Calculated properties

1. Ge₉Pd₂₅ (P3̄): r²SCAN+rVV10 principal plasma energy ratio ħω_p,mid/ħω_p,max 1, solar absorptance of a flat surface 38 %, visible light transmittance of a film 10 nm thick 24 %, −ε1/ε2 at 633 nm 0.28, reflectance (633 nm) 61 %, variation of reflectance R with polarisation at 633 nm 1 points
2. Ba₃GaO (Pm3̄m): r²SCAN+rVV10 principal plasma energy ratio ħω_p,mid/ħω_p,max 1, solar absorptance of a flat surface 57 %, visible light transmittance of a film 200 nm thick 0.00 %, −ε1/ε2 at 555 nm 0.00, reflectance (555 nm) 38 %, variation of reflectance R with polarisation at 555 nm 0 points
3. C₃Nb₂Zr (P3̄m1): r²SCAN principal plasma energy ratio ħω_p,mid/ħω_p,max 1, solar absorptance of a flat surface 45 %, visible light transmittance of a film 10 nm thick 50 %, −ε1/ε2 at 633 nm 0.03, reflectance (633 nm) 39 %, variation of reflectance R with polarisation at 633 nm 1 points
4. Ca₂Cu₆La (P6/mmm): r²SCAN principal plasma energy ratio ħω_p,mid/ħω_p,max 1, solar absorptance of a flat surface 34 %, visible light transmittance of a film 200 nm thick 0.00 %, −ε1/ε2 at 555 nm 0.52, reflectance (555 nm) 54 %, variation of reflectance R with polarisation at 555 nm 4 points
5. RhSc₄ (I4/m): r²SCAN+rVV10 principal plasma energy ratio ħω_p,mid/ħω_p,max 0.59, solar absorptance of a flat surface 45 %, visible light transmittance of a film 10 nm thick 34 %, −ε1/ε2 at 633 nm 0.22, reflectance (633 nm) 52 %, variation of reflectance R with polarisation at 633 nm 11 points
6. Cu₁₅Sr₂Zn₂ (R3̄m): r²SCAN principal plasma energy ratio ħω_p,mid/ħω_p,max 0.82, solar absorptance of a flat surface 24 %, visible light transmittance of a film 200 nm thick 0.00 %, −ε1/ε2 at 555 nm 0.81, reflectance (555 nm) 63 %, variation of reflectance R with polarisation at 555 nm 1 points
7. ordered Hf₀.₅Zr₂.₅N₂ (C2/m): r²SCAN principal plasma energy ratio ħω_p,mid/ħω_p,max 0.76, solar absorptance of a flat surface 44 %, visible light transmittance of a film 10 nm thick 25 %, −ε1/ε2 at 633 nm 0.00, reflectance (633 nm) 54 %, variation of reflectance R with polarisation at 633 nm 3 points
8. Be₂Hf (P6/mmm): r²SCAN principal plasma energy ratio ħω_p,mid/ħω_p,max 0.81, solar absorptance of a flat surface 40 %, visible light transmittance of a film 200 nm thick 0.00 %, −ε1/ε2 at 555 nm 0.56, reflectance (555 nm) 56 %, variation of reflectance R with polarisation at 555 nm 8 points
9. ThAl2 (P6/mmm): r²SCAN principal plasma energy ratio ħω_p,mid/ħω_p,max 1, solar absorptance of a flat surface 39 %, visible light transmittance of a film 200 nm thick 0.00 %, −ε1/ε2 at 555 nm 0.03, reflectance (555 nm) 57 %, variation of reflectance R with polarisation at 555 nm 10 points
10. CuMgZr₂ (P4mm): r²SCAN principal plasma energy ratio ħω_p,mid/ħω_p,max 1, solar absorptance of a flat surface 38 %, visible light transmittance of a film 200 nm thick 0.00 %, −ε1/ε2 at 555 nm 0.36, reflectance (555 nm) 61 %, variation of reflectance R with polarisation at 555 nm 15 points
11. AuTi₃ (Cmcm): r²SCAN principal plasma energy ratio ħω_p,mid/ħω_p,max 0.98, solar absorptance of a flat surface 42 %, visible light transmittance of a film 10 nm thick 23 %, −ε1/ε2 at 633 nm 0.07, reflectance (633 nm) 57 %, variation of reflectance R with polarisation at 633 nm 4 points
12. hexagonal Pd2Ge (P-62m): r²SCAN principal plasma energy ratio ħω_p,mid/ħω_p,max 0.83, solar absorptance of a flat surface 43 %, visible light transmittance of a film 200 nm thick 0.00 %, −ε1/ε2 at 555 nm 0.06, reflectance (555 nm) 59 %, variation of reflectance R with polarisation at 555 nm 4 points